With HSE06, we obtain for substitutional Mg on the Ge site (Mg_Ge) in zinc-blende GeSi a distance between Mg and its nearest neighbor Si in the 0 charge state of 2.47 Å, an off-center displacement of Mg (charge state 0) of 0.11 Å, a distance between Mg and its nearest neighbor Si in the -1 charge state of 2.47 Å, an off-center displacement of Mg (charge state -1) of 0.11 Å, a distance between Mg and its nearest neighbor Si in the -2 charge state of 2.44 Å and an off-center displacement of Mg (charge state -2) of 0.09 Å.
With DD-RSH-CAM, we obtain for a Mg interstitial (Mg_i) in hexagonal moly disilicide (remark: this charge state isn't settled) a distance between Mg and its nearest neighbor Si in the +2 charge state of 2.26 Å and a distance between Mg and its nearest neighbor Si in the +1 charge state of 2.27 Å.